Calculations on SrAl2Sb2 (No. 166) with r2SCAN+rVV10 yield a phonon free energy F_ph(50 K) of 30 meV per atom, a phonon free energy F_ph(100 K) of 25 meV per atom, a phonon free energy F_ph(200 K) of 3 meV per atom, a phonon free energy F_ph(298 K) of -29 meV per atom, a phonon free energy F_ph(600 K) of -171 meV per atom and a phonon free energy F_ph(1000 K) of -418 meV per atom.

With r²SCAN, we obtain for La2Si2O7 (P21/c) a phonon free energy F_ph(50 K) of 77 meV per atom, a phonon free energy F_ph(100 K) of 75 meV per atom, a phonon free energy F_ph(200 K) of 65 meV per atom, a phonon free energy F_ph(298 K) of 48 meV per atom, a phonon free energy F_ph(600 K) of -39 meV per atom and a phonon free energy F_ph(1000 K) of -207 meV per atom.

With r2SCAN+U, we obtain for MnHf(AsO4)2 (I-4m2) a phonon free energy F_ph(50 K) of 74 meV per atom, a phonon free energy F_ph(100 K) of 72 meV per atom, a phonon free energy F_ph(200 K) of 64 meV per atom, a phonon free energy F_ph(298 K) of 48 meV per atom, a phonon free energy F_ph(600 K) of -36 meV per atom and a phonon free energy F_ph(1000 K) of -200 meV per atom.

With r²SCAN, we obtain for Ca4OCl6 (No. 186) a phonon free energy F_ph(50 K) of 34 meV per atom, a phonon free energy F_ph(100 K) of 30 meV per atom, a phonon free energy F_ph(200 K) of 13 meV per atom, a phonon free energy F_ph(298 K) of -16 meV per atom, a phonon free energy F_ph(600 K) of -145 meV per atom and a phonon free energy F_ph(1000 K) of -376 meV per atom.